Calculated properties

Task: estimate the DFT (r2SCAN) result for gallium monoxide (space group Imm2, orthorhombic) (remark: signs depend on the cell's orientation).
Answer: electronic part of the linear electro-optic coefficient r33 -0.17 pm/V, electronic part of the linear electro-optic coefficient r51 0.84 pm/V, electronic part of the linear electro-optic coefficient r13 0.73 pm/V, electronic part of the linear electro-optic coefficient r23 0.44 pm/V and electronic part of the linear electro-optic coefficient r42 0.56 pm/V